## MgO6Sb2(0001) surface (P-31m)
r²SCAN results
E_surf: 0.76 J/m2

## B2O6Pb2Sr (P-3)
r²SCAN+rVV10 results
magnetization M: 0.00 μ_B/atom